DFT results

formula  case  method  remark  result
Al on Si's site near the interface of Si3N4 on the polar faces of Al0.25Ga0.75N  1.7 Å into the amorphous Si3N4 from interface 1, the metal face, (0001), of Al0.25Ga0.75N against Si3N4, at a site bonded to 4 N  r2SCAN  one site in one model; one charge is only metastable; the glass itself may hold the carrier; the same calculation in HSE06 missed its lab check  energy of the 0/-1 transition level relative to the valence-band edge of Al$_{0.25}$Ga$_{0.75}$N 0.61 eV
vacant Al site near the interface of SiO$_2$ on both polar faces of Al$_{0.25}$Ga$_{0.75}$N  d = 3.9 Å from interface 2 into Al$_{0.25}$Ga$_{0.75}$N, (000$\bar{1}$) N-face of Al$_{0.25}$Ga$_{0.75}$N abutting SiO$_2$, NN: 4 N  r2SCAN  one site in one model; not converged with the cell's size; an unsure charge correction; the same calculation in HSE06 missed its lab check  energy of the -2/-3 transition level relative to the valence-band edge of Al$_{0.25}$Ga$_{0.75}$N 1.63 eV
V_N + 2H defect close to the Al$_2$O$_3$/Al$_{0.25}$Ga$_{0.75}$N(0001) interface  1.5 Å deep in Al$_{0.25}$Ga$_{0.75}$N, interface 1, Ga-face (0001) Al$_{0.25}$Ga$_{0.75}$N/Al$_2$O$_3$  HISS  one site in one model; a metastable level in HSE06; the same calculation in HSE06 missed its lab check  energy of the +1/0 transition level relative to the valence-band edge of Al$_{0.25}$Ga$_{0.75}$N 3.90 eV; energy of the 0/-1 transition level relative to the valence-band edge of Al$_{0.25}$Ga$_{0.75}$N 3.23 eV